Computed values

According to r²SCAN, ZrPd3 [No. 194] has a 4d-projected electron count per Zr site in the occupied bands of 2.8, an occupied Zr 4d band centre relative to EF of -3.18 eV, a 4d-projected electron count per Pd site in the occupied bands of 9.3 and an occupied Pd 4d band centre relative to EF of -3.43 eV.

According to r²SCAN+U, V3(PO4)4 [No. 14] has a 3d-projected electron count per V site in the occupied bands of 2.9, a VBM-referenced center of mass of the occupied V 3d partial DOS of -3.90 eV, a 3p-projected electron count per P site in the occupied bands of 1.0, a VBM-referenced center of mass of the occupied P 3p partial DOS of -6.32 eV, a 2p-projected electron count per O site in the occupied bands of 5.0 and a VBM-referenced center of mass of the occupied O 2p partial DOS of -4.07 eV.

At the r²SCAN level, TlPdPuS3 [No. 63] shows a 6s-projected electron count per Tl site in the occupied bands of 1.8, an occupied Tl 6s band centre relative to EF of -4.69 eV, a 6p-projected electron count per Tl site in the occupied bands of 0.9, a 4d-projected electron count per Pd site in the occupied bands of 9.0, an occupied Pd 4d band centre relative to EF of -2.63 eV and a 6d-projected electron count per Pu site in the occupied bands of 2.5.

According to r²SCAN, RbTlPbF6 [No. 149] has a 6s-projected electron count per Pb site in the occupied bands of 1.9, a VBM-referenced center of mass of the occupied Pb 6s partial DOS of -4.28 eV, a 6p-projected electron count per Pb site in the occupied bands of 0.6, a VBM-referenced center of mass of the occupied Pb 6p partial DOS of -2.99 eV, a 2p-projected electron count per F site in the occupied bands of 5.6 and a VBM-referenced center of mass of the occupied F 2p partial DOS of -2.34 eV.

According to r²SCAN, Ti2Ni2In [P4/mbm] has a 3d-projected electron count per Ti site in the occupied bands of 2.9, an occupied Ti 3d band centre relative to EF of -2.11 eV, a 3d-projected electron count per Ni site in the occupied bands of 8.8, an occupied Ni 3d band centre relative to EF of -2.42 eV, a 5s-projected electron count per In site in the occupied bands of 1.2 and an occupied In 5s band centre relative to EF of -6.59 eV.

At the r²SCAN level, Tb4CoCd [No. 216] shows a 5d-projected electron count per Tb site in the occupied bands of 2.3, an occupied Tb 5d band centre relative to EF of -1.35 eV, a 3d-projected electron count per Co site in the occupied bands of 8.0, an occupied Co 3d band centre relative to EF of -1.44 eV, a 4d-projected electron count per Cd site in the occupied bands of 9.9 and an occupied Cd 4d band centre relative to EF of -8.90 eV.

At the r²SCAN+rVV10 level, KPtPS4 [No. 140] shows a 3p-projected electron count per K site in the occupied bands of 6.0, a VBM-referenced center of mass of the occupied K 3p partial DOS of -13.23 eV, a 5d-projected electron count per Pt site in the occupied bands of 8.7, a VBM-referenced center of mass of the occupied Pt 5d partial DOS of -2.25 eV, a 3p-projected electron count per P site in the occupied bands of 2.8 and a 3p-projected electron count per S site in the occupied bands of 4.6.

At the r²SCAN+rVV10 level, SrGa2Bi2 [No. 10] shows a 4s-projected electron count per Ga site in the occupied bands of 1.2, an occupied Ga 4s band centre relative to EF of -6.54 eV, a 4p-projected electron count per Ga site in the occupied bands of 1.9, a 6s-projected electron count per Bi site in the occupied bands of 1.6, an occupied Bi 6s band centre relative to EF of -11.20 eV and a 6p-projected electron count per Bi site in the occupied bands of 3.8.

At the r²SCAN+rVV10 level, Fr2GeS4 [No. 12] shows a 4s-projected electron count per Ge site in the occupied bands of 1.2, a VBM-referenced center of mass of the occupied Ge 4s partial DOS of -9.79 eV, a 4p-projected electron count per Ge site in the occupied bands of 2.2, a 3p-projected electron count per S site in the occupied bands of 4.7 and a VBM-referenced center of mass of the occupied S 3p partial DOS of -2.07 eV.

According to r²SCAN, La3Ni2Rh6Pt [No. 166] has a 4d-projected electron count per Rh site in the occupied bands of 8.3, an occupied Rh 4d band centre relative to EF of -2.46 eV, a 5d-projected electron count per Pt site in the occupied bands of 8.9 and an occupied Pt 5d band centre relative to EF of -3.45 eV.

According to r²SCAN, Li4PbGeO6 [C2] has a 6s-projected electron count per Pb site in the occupied bands of 0.9, a VBM-referenced center of mass of the occupied Pb 6s partial DOS of -6.87 eV, a 6p-projected electron count per Pb site in the occupied bands of 0.9, a VBM-referenced center of mass of the occupied Pb 6p partial DOS of -3.34 eV, a 4s-projected electron count per Ge site in the occupied bands of 0.6 and a VBM-referenced center of mass of the occupied Ge 4s partial DOS of -6.70 eV.

At the r²SCAN level, Y2Pt3Ge [No. 166] shows a 4p-projected electron count per Ge site in the occupied bands of 2.9 and an occupied Ge 4p band centre relative to EF of -4.25 eV.